Calculated properties

At the r2SCAN level, a dilute solid solution of arsenic in hexagonal WCo3 [P-6m2] (remark: it replaces W; Another defect let the crystal relax to a form that is 4 meV per atom lower, so the crystal may be unstable, though in a metal so small a gain may come from the sampling of k-points) shows a solution energy E_sol at solute saturation of -1.39 eV and a misfit volume ΔV of -2.1 Å³ per solute atom.
According to r2SCAN+rVV10 with HSE06 band edges, a Cr-on-Al substitution in monoclinic Sr3Al2As4 [C2/c] (under the most favorable growth conditions for the defect) (remark: further charges may be stable) has a formation energy with the Fermi level at midgap of 0.46 eV.
At the r2SCAN level, the (010) surface of Hf3Fe2Si3 [Cmcm] (ending in 2 Hf over 2 Si) shows a perpendicular relaxation of the outermost hafnium atoms away from the slab's central plane of -0.22 Å.
At the r2SCAN with HSE06 band edges level, a P-on-S substitution in tetragonal chalcocite (Cu2S) shows a number of unpaired spins in charge state 0 of 1 and a number of unpaired spins in charge state -1 of 0.00.
According to DD-RSH-CAM, O vacancy in K-phase YSiO2N [C2/c] (site 8f at 0.14 0.15 0.2) (remark: By its imaginary polar vibration the perfect crystal would distort at 0 K, and these numbers are for the undistorted form) has a charge-state transition level (2+/+) referenced to the VBM of 3.55 eV, a charge-state transition level (2+/+) under the CBM of 3.56 eV, a charge-state transition level (+/0) referenced to the VBM of 3.73 eV and a charge-state transition level (+/0) under the CBM of 3.38 eV.
At the r2SCAN with HSE06 band edges level, a B-on-In substitution in bixbyite In2O3 [Ia-3] (24d site (0.28, 0, 0.25), growth conditions most favorable to the defect) shows a formation energy with the Fermi level at midgap of 2.69 eV.
According to r2SCAN, the (11-20) face of rhombohedral MgPdO3 [R3c] (O-terminated, with 2 O beneath, from the bulk band edges) has an electron affinity (EA) of 6.24 eV.
At the r2SCAN level, a dilute solid solution of copper in cubic Zr4Fe2N [Fd-3m] (remark: it replaces Fe; with a chemical potential of -0.3 eV for the replaced atom) shows an enthalpy of solution from the pure element of -0.65 eV.
At the HSE06 level, the (100) face of tetragonal BaLaCuO2(BO3) [P4bm] (terminated by a half layer of O, with O beneath, from the bulk band edges) shows an electron affinity (EA) of 3.77 eV.
At the r2SCAN level, the (011) face of orthorhombic LaNi3In6 [Pmmn] (La-terminated, with In beneath) shows an average surface stress (fxx + fyy)/2 (positive in tension) of 1.8 N/m.
At the HSE06 level, monoclinic Y2OBr3 [C2/m] shows a theoretical Eg (1L) of 1.71 eV.
At the r2SCAN with HSE06 band edges level, a Cl-on-O substitution in hexagonal Ba4Ta2O9 [P6_3/m] (12i position, fractional coordinates 0.11, 0.36, 0.61) (remark: further charges may be stable) shows a charge-state transition level (+/0) referenced to the VBM of 4.31 eV, a charge-state transition level (+/0) under the CBM of 1.28 eV, a charge-state transition level (0/−) referenced to the VBM of 4.82 eV and a charge-state transition level (0/−) under the CBM of 0.77 eV.
According to r2SCAN, the (10-3) surface of Ca4Nb2O9 [P21/c] (ending in O over CaNb2O4, from the bulk band edges) has an electron affinity (EA) of 2.24 eV.
According to r2SCAN, the (11-1) face of monoclinic CaMg5Se6 [C2/m] (Se-terminated, with 2 Mg beneath) has a perpendicular relaxation of the outermost selenium atoms away from the slab's central plane of 0.09 Å.
According to r2SCAN with HSE06 band edges, O on N's site in Sr7GeN6 [Pbcn] (site 8d at 0.17 0.09 1.0, in equilibrium with the phases into which the crystal would decompose) has a formation energy (charge +1, Fermi level at VBM) of -1.18 eV and a formation energy (charge 0, Fermi level at VBM) of 0.96 eV.
At the r2SCAN+rVV10 level, Sn2SbTe [R3m] shows a theoretical band gap with SOC of 0.00 eV.
According to r2SCAN, the (110) surface of EuF2 [Fm-3m] (ending in EuF2 over EuF2) has a site-projected magnetic moment of the outermost Eu atoms of 6.74 μ_B.
According to r2SCAN with HSE06 band edges, an As-on-Al antisite in cubic ordered Ga0.875Al0.125As [F-43m] (remark: further charges may be stable) has a number of unpaired spins in charge state +2 of 0.00, a number of unpaired spins in charge state +1 of 1 and a number of unpaired spins in charge state 0 of 0.00.
According to r2SCAN+rVV10 with HSE06 band edges, a Sb self-interstitial in trigonal SrMg2Sb2 [P-3m1] (remark: further charges may be stable) has a PL FWHM (300 K, hole capture, initial charge 0) of 0.33 eV.
According to r2SCAN, a statistically disordered mixed crystal of NbN0.233S0.767 [P-6m2] has a formation energy from the elements of -1.00 eV/atom.
At the r2SCAN+rVV10 level, O/Se site exchange in tetragonal SeO2 [P4_2/mbc] (charge: 0) (remark: ends as another defect, in which an exchanged atom lies far from the site that it was given) shows an antisite pair formation energy (nearby sites) of 4.15 eV.
According to r2SCAN with HSE06 band edges, a P-on-O substitution in monoclinic ordered Hf0.5Zr0.5O2 [P2_1] (under growth conditions most conducive to the defect, on the 2a site at (0.43, 0.14, 0.37)) (remark: further charges may be stable) has a formation energy (charge +3, Fermi level at VBM) of -4.32 eV, a formation energy (charge +2, Fermi level at VBM) of -1.21 eV, a formation energy (charge +1, Fermi level at VBM) of 1.18 eV, a formation energy (charge 0, Fermi level at VBM) of 4.48 eV and a formation energy (charge -1, Fermi level at VBM) of 7.59 eV.
At the r2SCAN level, the (100) face of monoclinic K3CaHP2O8 [C2/m] (O-terminated, with K beneath, from the bulk band edges) shows an ionization potential (IP) of 7.12 eV.
According to r2SCAN, the (210) face of orthorhombic IrPdB [Fdd2] (Ir2B2-terminated, with Pd beneath) has an average surface stress (fxx + fyy)/2 (positive in tension) of 1.4 N/m.